First-principles data

AuNiBa4 [Pmc21, No. 26], wavelength: 633, thickness: 10 / PBEsol, for the best-conducting or the mean polarisation (remark: above a zero of ε1 at 4.49 eV that is too damped to count) / lowest plasmon energy (best-conducting or mean polarization) 7.35 eV
Co2YB2 [I4/mmm, No. 139] / r2SCAN+rVV10, for the best-conducting or the mean polarisation (remark: above a zero of ε1 at 2.36 eV that is too damped to count) / lowest plasmon energy (best-conducting or mean polarization) 14.51 eV
BaCoRuP2 [I-4m2] / r2SCAN+rVV10, for the best-conducting or the mean polarisation / lowest plasmon energy (best-conducting or mean polarization) 13.30 eV
Co2LuSi2 [I4/mmm, No. 139] / r2SCAN, for the best-conducting or the mean polarisation (remark: above a zero of ε1 at 1.96 eV that is too damped to count) / lowest plasmon energy (best-conducting or mean polarization) 17.95 eV
InMg2 [I41/amd, No. 141] / r2SCAN, for the best-conducting or the mean polarisation / lowest plasmon energy (best-conducting or mean polarization) 11.59 eV
calcium diantimonide [P21/m, No. 11] / r2SCAN, for the best-conducting or the mean polarisation (remark: above a zero of ε1 at 0.34 eV that is too damped to count) / lowest plasmon energy (best-conducting or mean polarization) 14.10 eV
AlPd2I [I4/mmm, No. 139] / r2SCAN, for the best-conducting or the mean polarisation / lowest plasmon energy (best-conducting or mean polarization) 17.15 eV
TiHf3C2Cl4 [P3m1, No. 156] / r2SCAN+rVV10, for the best-conducting or the mean polarisation / lowest plasmon energy (best-conducting or mean polarization) 22.38 eV